formula	case	method	remark	result
bare Ru(0001) surface	reaction C3H8ClSi* + H2 → SiMe3Cl + H* at a full inhibitor layer of chlorotrimethylsilane (bound by SiMe3Cl → SiC3H8Cl* + ½ H2; 1.9 per nm²), 1.57 nm² cell, gas at 10 Pa	transition-state theory on rev-vdW-DF2//r²SCAN+rVV10	r2SCAN+rVV10 missed its lab check on layers' densities and losses; a barrierless path may exist; a higher saddle may lie on the way; some of the layer's molecules broke further as it was packed; the reference surface relaxed to a lower form; the surface rearranged as it relaxed	log10 of the reaction probability per surface collision at 250 °C -5.8
TiN(111), with a full layer of O in the places of the next N, and H on one O in three	reaction O-H* + HfCp(OMe)3 → O-Hf(C5H5)(OMe)2* + MeOH (with further changes of bonds; HfCp(OMe)3 = (cyclopentadienyl)trimethoxohafnium), 0.93 nm² cell, gas at 10 Pa	transition-state theory on rev-vdW-DF2//r²SCAN+rVV10	this method missed its lab check on sticking probabilities; an upper limit; no saddle was found	log10 of the reaction probability per surface collision at 250 °C 0.0
bare Mo(110) surface	reaction MoCl5 → MoCl4* + Cl* at a full inhibitor layer of N,N-dimethylaniline (bound by PhNMe2 → C8H10N* + ½ H2; 2.0 per nm²), less one molecule per cell,, 1.54 nm² cell, gas at 10 Pa	transition-state theory on rev-vdW-DF2//r²SCAN+rVV10	not checked against measurements; an upper limit; with estimated vibrations	log10 of the reaction probability per surface collision at 400 °C 0.0
bare W(110) surface	reaction Mo(CO)6 → Mo(CO)5* + CO* at a full inhibitor layer of 1-hexyne (bound by BuCCH → C6H9* + ½ H2; 5.4 per nm²), less one molecule per cell,, 1.48 nm² cell, gas at 10 Pa	transition-state theory on r²SCAN+rVV10	not checked against measurements; a structure isn't fully relaxed; an upper limit; from a constrained structure, not a true saddle; other bonds change too; the top may be a constrained point on the way into the layer; the true top may be higher; with estimated vibrations	log10 of the reaction probability per surface collision at 250 °C -20.0